First-principles data

According to HSE06, O vacancy with added N near the amorphous HfO₂/amorphous Al₂O₃ interface (0.1 Å deep in a-Al₂O₃, measured from interface 1) (remark: one site in one model; the defect moves or rebonds away from this site; a lower structure may be missing; a nearby site is lower; a lower state of another sort isn't counted; includes a wider rearrangement of the stack; an unsure charge correction; its depth differs with its charge; not checked against measurements) has a binding energy of N relative to a free N atom (positive if bound), Fermi level at the VBM of amorphous HfO₂ of 5.13 eV. At the HISS level, an O vacancy with added N near the interface of amorphous Al₂O₃ on SnO(001) (located in SnO, interface 1 at a distance of 2.7 Å) (remark: one site in one model; includes a wider rearrangement of the stack; a lower state of another sort isn't counted; not checked against measurements) shows an energy gain upon attaching an isolated nitrogen atom with the electron chemical potential at the VBM of SnO of 2.88 eV, an energy released on binding a free N atom with the Fermi level in the middle of the SnO band gap of 3.49 eV and an energy cost of removing the bound N as a free atom with EF at the conduction band edge of SnO of 4.09 eV.